Computed values

the gas-phase dissociative electron attachment e⁻ + nBuOH → CH2CH2OH⁻ + C2H5, parent molecule: 1-butanol
functional: r2SCAN-D4//ωB97X-D3(BJ)
remark: not checked against measurements
E<sub>th</sub> (thermochemical, 0 K): 2.87 eV

gas-phase dissociative ionization e⁻ + Mn(allyl)2 → Mn(allyl)⁺ + allyl + 2 e⁻
functional: r2SCAN-D4//ωB97X-D3(BJ)
remark: not checked against measurements; a ground state's spin is unsure
E<sub>th</sub> (thermochemical, 0 K): 9.04 eV